With LAK, we obtain for Yb2AgPtSb2 (P-4m2) (remark: doubtful: it includes the strain energy of another functional's geometry) a ΔE<sub>mix</sub> vs. F-43m YbPtSb and F-43m YbAgSb of 15.68 meV per atom.